First-principles data

KNiO$_4$Sb (space group C2) was studied in r²SCAN+U, where its bulk modulus equals 75 GPa.

Ho$_2$MgO$_6$Ti (space group P2$_1$/c) was studied in DFT (r2SCAN), where its lattice thermal conductivity along a at 300 K by the Boltzmann equation in r2SCAN equals 5.23 W/(m K), its lattice thermal conductivity along b at 300 K by the Boltzmann equation in r2SCAN equals 4.96 W/(m K), its lattice thermal conductivity along c at 300 K by the Boltzmann equation in r2SCAN equals 5.00 W/(m K), its free path beyond which half of the heat is carried at 300 K by the Boltzmann equation in r2SCAN equals 61.5 nm, its mean lattice thermal conductivity with one isotope of each element at 300 K by the Boltzmann equation in r2SCAN equals 5.02 W/(m K) and its share of the heat-carrying phonons' scattering that is by four-phonon collisions at 300 K by the Boltzmann equation in r2SCAN equals 9.2 %.